First-principles data

formula; space group; method; energy to lift an f electron into the empty bands, in the Hubbard-I limit [eV]
orthorhombic Sm₂Co₂Ga; Immm; DFT (PBEsol); 5.0